Calculated properties

orthorhombic Ag₂Bi₂TeSCl₄ (Amm2) was studied in DFT-PBEsol, where its formation energy equals -0.6 eV per atom.